Compound, System, Method, Remark, Interlayer distance between facing atomic planes [Å]
monolayer α-In2Se3 (tetrahedral side up) atop monolayer α-In2Se3 (tetrahedral side down) in the AbBcA BaCcB arrangement, "biaxial strain of +4%, stacking sequence read from the bottom up, capital letters denote anions", optB86b-vdW, "not checked against measurements; rough, as the gap is nearly or fully closed; sensitive to the choice of valence shells", 2.803